formula  symmetry  case  method  result
TiIr2Ga  P4/mmm  -  r²SCAN  lattice constant a 4.080 angstrom; unit cell dimension c 3.451 angstrom
PdAuAgIn  P4₂/mmc  -  r²SCAN  lattice constant a 4.149 angstrom; unit cell dimension c 8.100 angstrom
Mg15Co  P-6m2  -  r²SCAN  lattice constant a 6.268 angstrom; unit cell dimension c 10.06 angstrom
HfTaS₂Se₂  C2/m  P replacing S (PS), 1 in 12  r2SCAN+D3(BJ)  lattice constant a 13.54 angstrom; unit-cell parameter b 3.545 angstrom; unit cell dimension c 6.167 angstrom; ⟨d_NN⟩ (dopant site, 3-fold coordination) 2.474 angstrom; volumetric strain based on volume per atom 0.197 %
Ca₂Mn₂O₂SSe  P1  -  HSE06  lattice constant a 5.883 angstrom; unit-cell parameter b 7.062 angstrom; unit cell dimension c 7.651 angstrom
MnFeCo₂Ni₄  P4̄m2  Cu replacing Mn (CuMn), 1 in 4  r²SCAN  lattice constant a 3.536 angstrom; unit cell dimension c 7.068 angstrom; ⟨d_NN⟩ (dopant site, 12-fold coordination) 2.491 angstrom; volumetric strain based on volume per atom -0.137 %
SrSc₂O₄  Fd3̄m  Sn replacing Sc (SnSc), 1 in 8  r²SCAN  lattice constant a 9.311 angstrom; ⟨d_NN⟩ (dopant site, 6-fold coordination) 2.238 angstrom; volumetric strain based on volume per atom 1.783 %
BeHg₃S₄  P1  -  r²SCAN  lattice constant a 3.937 angstrom; unit-cell parameter b 6.950 angstrom; unit cell dimension c 6.956 angstrom